With Boltzmann transport with scattering in proportion to the density of states (r2SCAN's bands fitted to HSE06's, with spin-orbit coupling), we obtain for Cs2NiTe2 (space group Cmmm) (temperature: 600, bands: hse06, doping: 21) an n-type Seebeck coefficient S (n = 10²¹ cm⁻³, T = 600 K, τ⁻¹ ∝ DOS) of -92 uV/K and a Seebeck coefficient α with DOS-proportional scattering at a p-type doping level of 10²¹ cm⁻³ and 600 K of 27 uV/K.

With Boltzmann transport with scattering in proportion to the density of states (r2SCAN's bands fitted to HSE06's, with spin-orbit coupling), we obtain for kesterite-type CZGS an n-type Seebeck coefficient S (n = 10²¹ cm⁻³, T = 600 K, τ⁻¹ ∝ DOS) of 16 uV/K and a Seebeck coefficient α with DOS-proportional scattering at a p-type doping level of 10²¹ cm⁻³ and 600 K of 73 uV/K.

With Boltzmann transport with scattering in proportion to the density of states (r2SCAN's bands fitted to HSE06's, with spin-orbit coupling), we obtain for Li3ScTi4Co2Ni3Ge5 (space group P1) an n-type Seebeck coefficient S (n = 10²¹ cm⁻³, T = 600 K, τ⁻¹ ∝ DOS) of -65 uV/K and a Seebeck coefficient α with DOS-proportional scattering at a p-type doping level of 10²¹ cm⁻³ and 600 K of 139 uV/K.

With Boltzmann transport with scattering in proportion to the density of states (r2SCAN's bands fitted to HSE06's, with spin-orbit coupling), we obtain for CaGeTe2 (space group R-3m) an n-type Seebeck coefficient S (n = 10²¹ cm⁻³, T = 600 K, τ⁻¹ ∝ DOS) of -38 uV/K and a Seebeck coefficient α with DOS-proportional scattering at a p-type doping level of 10²¹ cm⁻³ and 600 K of 71 uV/K.